DFT results

Crystal	Case	Theory	Remark	Co-Br distance [Å]	Co-C distance (center to ligand) [Å]	Br-Co-C angle [degrees]	C-Co-C angle [degrees]
gaseous CoBr(CO)3	name: bromotricarbonylcobalt	ωB97X-D3(BJ)	a ground state's spin is unsure	2.291	1.919	117	101